DFT results

At the r²SCAN+D3(BJ)-ATM level, Ba2YAuO6 (P4/mmm) (ordered P4/mmm structure with 67% unlike-atom pairs) shows an energy relative to the Fm-3m order of 91.15 meV/atom.

According to TPSS, Pb2HfTiO6 (P4/mmm) (P4/mmm order with 33% unlike pairs) (remark: doubtful: it includes the strain energy of another functional's geometry) has an energy relative to the Fm-3m order of 13.03 meV/atom.

At the MS-B86bl level, HfCo2Sn (Pm-3m) (remark: doubtful: it includes the strain energy of another functional's geometry) shows an energy relative to the Fm-3m order of 160.5 meV/atom.

At the GGA-PBEsol level, Sc2RuAu (P4/mmm) (remark: doubtful) shows an energy relative to the Fm-3m order of -64.90 meV/atom.

At the r²SCAN level, Pd2AuTl (P4/mmm) (remark: doubtful) shows an energy relative to the Fm-3m order of 32.24 meV/atom.

According to RPA@r²SCAN, Ba2ZrGeO6 (P4/mmm) (ordered P4/mmm structure with 67% unlike-atom pairs) has an energy relative to the Fm-3m order of 35.34 meV/atom.

At the GAM level, Ir2ZnAl (P4/mmm) shows an energy relative to the Fm-3m order of 14.32 meV/atom.

At the DFT-LDA level, NiTaF6 (P4/mmm) (ordered P4/mmm structure with 33% unlike-atom pairs) (remark: doubtful: it includes the strain energy of another functional's geometry) shows an energy relative to the Fm-3m order of 325.8 meV/atom.

According to PET-OMat-S (machine-learned potential), strontium aluminum tantalate (P4/mmm) (ordered P4/mmm structure with 33% unlike-atom pairs) has an energy relative to the Fm-3m order of 50.28 meV/atom.

According to r²SCAN, InFeIr2 (P4/mmm) (ordered P4/mmm structure with 67% unlike-atom pairs) (remark: doubtful: it includes the strain energy of another functional's geometry) has an energy relative to the Fm-3m order of 37.55 meV/atom.

According to HSE, ordered Mg0.5Zn0.5Pd (Pm-3m) (remark: doubtful: it includes the strain energy of another functional's geometry) has an energy relative to the Fm-3m order of 6.825 meV/atom.

According to DFT-LDA, Ba2InBiO6 (P4/mmm) (P4/mmm order with 33% unlike pairs) (remark: doubtful: it includes the strain energy of another functional's geometry) has an energy relative to the Fm-3m order of 28.95 meV/atom.

According to r²SCAN+SOC, magnesium hexafluorozirconate (P4/mmm) (ordered P4/mmm structure with 33% unlike-atom pairs) (remark: doubtful: it includes the strain energy of another functional's geometry) has an energy relative to the Fm-3m order of 289.2 meV/atom.

According to PET-OMat-S (machine-learned potential), ordered Hf3Zr0.5Ti0.5N (P4/mmm) (ordered P4/mmm structure with 67% unlike-atom pairs) has an energy relative to the Fm-3m order of -3.050 meV/atom.

According to vdW-DF2, MgZrNi2 (P4/mmm) (P4/mmm order with 67% unlike pairs) (remark: doubtful: it includes the strain energy of another functional's geometry) has an energy relative to the Fm-3m order of 73.76 meV/atom.

According to r²SCAN, HfCo2Ga (P4_2/mmc) (remark: doubtful: it includes the strain energy of another functional's geometry) has an energy relative to the Fm-3m order of 142.4 meV/atom.

At the RPA@r²SCAN level, NbWMn2 (P4/mmm) (ordered P4/mmm structure with 33% unlike-atom pairs) shows an energy relative to the Fm-3m order of 3.816 meV/atom.

According to PET-MAD-S 1.6 (machine-learned potential), Ba2ScBiO6 (P4/mmm) (ordered P4/mmm structure with 67% unlike-atom pairs) has an energy relative to the Fm-3m order of 34.86 meV/atom.

According to RPA@r²SCAN, NbRu2Al (P4/mmm) (ordered P4/mmm structure with 33% unlike-atom pairs) has an energy relative to the Fm-3m order of 83.67 meV/atom.

At the RPA@r²SCAN level, ScAgIn2 (P4/mmm) (ordered P4/mmm structure with 33% unlike-atom pairs) (remark: doubtful: the cells may differ in a second way, such as a distortion that only some of them made, so their differences needn't come from the stated change) shows an energy relative to the Fm-3m order of -60.00 meV/atom.

According to r²SCAN+rVV10, MgNi2Ga (P4/mmm) (remark: doubtful) has an energy relative to the Fm-3m order of 16.87 meV/atom.

According to GGA-PBEsol, Ba2TiRuO6 (P4/mmm) (P4/mmm order with 67% unlike pairs) (remark: doubtful) has an energy relative to the Fm-3m order of 1.827 meV/atom.

According to GGA-PBEsol, Ba2TiSnO6 (P4/mmm) (ordered P4/mmm structure with 33% unlike-atom pairs) has an energy relative to the Fm-3m order of 11.84 meV/atom.

According to MS2, AgSbH6 (P4/mmm) (ordered P4/mmm structure with 33% unlike-atom pairs) (remark: doubtful: it includes the strain energy of another functional's geometry) has an energy relative to the Fm-3m order of 86.40 meV/atom.

According to TM, Ba2ScSnO6 (P4/mmm) (ordered P4/mmm structure with 33% unlike-atom pairs) (remark: doubtful: it includes the strain energy of another functional's geometry) has an energy relative to the Fm-3m order of 20.38 meV/atom.

At the MS-PBEl level, CeLi2In (P4/mmm) (P4/mmm order with 67% unlike pairs) (remark: doubtful: it includes the strain energy of another functional's geometry) shows an energy relative to the Fm-3m order of 202.8 meV/atom.

At the r²SCAN level, Ba2UCrO6 (P4/mmm) (ordered P4/mmm structure with 33% unlike-atom pairs) (remark: doubtful: it includes the strain energy of another functional's geometry) shows an energy relative to the Fm-3m order of 70.58 meV/atom.

At the PBEsol+D3(BJ) level, Cs2LiLuI6 (P4/mmm) (ordered P4/mmm structure with 33% unlike-atom pairs) (remark: doubtful: it includes the strain energy of another functional's geometry) shows an energy relative to the Fm-3m order of 70.33 meV/atom.

At the MS0 level, ZrCo2Al (Pm-3m) (remark: doubtful: it includes the strain energy of another functional's geometry) shows an energy relative to the Fm-3m order of 107.7 meV/atom.

According to RPA@PBEsol, Ta2CrFe (P4/mmm) (remark: doubtful: it includes the strain energy of another functional's geometry) has an energy relative to the Fm-3m order of 6.777 meV/atom.

According to r²SCAN, CrPt6Cu (P4/mmm) (ordered P4/mmm structure with 33% unlike-atom pairs) (remark: doubtful: it includes the strain energy of another functional's geometry) has an energy relative to the Fm-3m order of -12.46 meV/atom.

At the r²SCAN+SOC level, HgSnBi2 (Pm-3m) (remark: doubtful: it includes the strain energy of another functional's geometry) shows an energy relative to the Fm-3m order of 8.562 meV/atom.